Within PBE0-D3(BJ), the gas-phase reaction Ga(SiH3)Cl2 → GaCl2 + SiH3 is found to have a Ga-Si distance to the leaving ligand in the reactant of 2.382 Å, a total Wiberg-Mayer bond order to the leaving ligand of 0.93, a relaxed force constant of the bond that breaks of 146 N/m, a Bader charge on the leaving ligand in the reactant of 0.12 e and an electronic dissociation energy to unrelaxed fragments of 288 kJ/mol.
Within PBE0-D3(BJ), the gas-phase reaction Ga(SiCl3)Cl2 → GaCl2 + SiCl3 is found to have a Ga-Si distance to the leaving ligand in the reactant of 2.385 Å, a total Wiberg-Mayer bond order to the leaving ligand of 0.81, a relaxed force constant of the bond that breaks of 148 N/m, a Bader charge on the leaving ligand in the reactant of -0.06 e and an electronic dissociation energy to unrelaxed fragments of 273 kJ/mol.